Calculated properties

Compound; Space group; System; Theory; Remark; Result
4H-SiC; P63mc; W on C's site, 4H polytype, hexagonal (h) C site, neutral, W relaxed off the site, like an interstitial beside a vacancy, 1e20 defects/cm³; HSE06 (partly with r2SCAN force constants) + T-matrix and Boltzmann transport; "the same calculation in r2SCAN missed its lab check; from a small supercell, whose images affect the defect strongly"; "avg. phonon-defect scattering rate (ΔM only, f = 2 THz) 4.3 ns⁻¹; avg. phonon-defect scattering rate (ΔM only, f = 3 THz) 52 ns⁻¹; avg. phonon-defect scattering rate (ΔM only, f = 4 THz) 690 ns⁻¹; avg. phonon-defect scattering rate (ΔM only, f = 6 THz) 140 ns⁻¹; avg. phonon-defect scattering rate (ΔM only, f = 8 THz) 64 ns⁻¹; avg. phonon-defect scattering rate (ΔM only, f = 12 THz) 79 ns⁻¹"
corundum (aluminum(III) oxide); -; Be at the Al position, 1×10²⁰ cm⁻³ defects in the +3 charge state, Be displaced from the lattice site on relaxation, without phonon–carrier scattering; r2SCAN + T-matrix and Boltzmann transport; this method missed its lab check on dopants that give free carriers; "avg. phonon-defect scattering rate (ΔM only, f = 2 THz) 0.030 ns⁻¹; avg. phonon-defect scattering rate (ΔM only, f = 3 THz) 0.15 ns⁻¹; avg. phonon-defect scattering rate (ΔM only, f = 4 THz) 0.49 ns⁻¹; avg. phonon-defect scattering rate (ΔM only, f = 6 THz) 2.8 ns⁻¹; avg. phonon-defect scattering rate (ΔM only, f = 8 THz) 12 ns⁻¹; avg. phonon-defect scattering rate (ΔM only, f = 12 THz) 20 ns⁻¹"
IGZO; R3m, No. 160; Sb at the In position, ordered host, 1×10²⁰ defects per cm³ in charge state +2, excluding free-carrier scattering; HSE06 (partly with r2SCAN force constants) + T-matrix and Boltzmann transport; "the same calculation in r2SCAN missed its lab check on dopants that give free carriers; the real, disordered material conducts heat much less well"; "avg. phonon-defect scattering rate (ΔM only, f = 0.5 THz) 5.3e-05 ns⁻¹; avg. phonon-defect scattering rate (ΔM only, f = 1 THz) 0.00086 ns⁻¹; avg. phonon-defect scattering rate (ΔM only, f = 1.5 THz) 0.0051 ns⁻¹; avg. phonon-defect scattering rate (ΔM only, f = 2 THz) 0.018 ns⁻¹; avg. phonon-defect scattering rate (ΔM only, f = 3 THz) 1.9 ns⁻¹; avg. phonon-defect scattering rate (ΔM only, f = 4 THz) 0.44 ns⁻¹"
zinc-blende gallium monoarsenide; F-43m, No. 216; Mn at the Ga position, defect density 1e20 cm-3, -1 charge state, 5 unpaired spins, electron-phonon scattering not included; PBEsol (partly with r2SCAN force constants) + T-matrix and Boltzmann transport; "the same calculation in r2SCAN missed its lab check on dopants that give free carriers; leaves out scattering by the defect's spin or reorientation"; "avg. phonon-defect scattering rate (ΔM only, f = 0.5 THz) 0.00061 ns⁻¹; avg. phonon-defect scattering rate (ΔM only, f = 1 THz) 0.012 ns⁻¹; avg. phonon-defect scattering rate (ΔM only, f = 1.5 THz) 0.11 ns⁻¹; avg. phonon-defect scattering rate (ΔM only, f = 2 THz) 0.89 ns⁻¹; avg. phonon-defect scattering rate (ΔM only, f = 3 THz) 2.7 ns⁻¹; avg. phonon-defect scattering rate (ΔM only, f = 4 THz) 0.40 ns⁻¹"